r2SCAN+rVV10 with dielectric-dependent hybrid r2SCAN band edges gives F-43m AlSb(110) on F-43m GaSb(110) a barrier height for holes going from AlSb to GaSb of -0.51 eV. Experimentally, the interface of GaSb with AlSb has a valence band offset of 0.4 eV (in size, superlattice, photoemission).